RPBE//rev-vdW-DF2 gives the reaction RuO(dmpd)* → Ru(dmpd)* + O* on Ru(0001) (dmpd: 2,4-dimethylpentadienyl) (remark: the barrier may be far too high, as the path may not begin at the reactant's lowest pose) an activation barrier from the adsorbed reactant of 0.10 eV. rev-vdW-DF2 predicts that the reaction MoCpCl* → Mo(Cp)* + Cl* on Mo(110) (remark: this method missed its lab check) has an activation barrier from the adsorbed reactant of 0.40 eV. optB88-vdW//rev-vdW-DF2 gives bond scission in Mo(OH)N* to give MoN* and OH* on a β-Mo2N(001) slab terminated by Mo and N atoms (remark: the same calculation in rev-vdW-DF2 missed its lab check) an activation barrier from the adsorbed reactant of 1.29 eV. rev-vdW-DF2 predicts that the dissociation of adsorbed AlHCl2 into adsorbed AlHCl and Cl on Rh(111) (remark: this method missed its lab check) has an activation barrier from the adsorbed reactant of 0.17 eV and an energy of the transition state relative to the gas-phase reactant of -2.69 eV.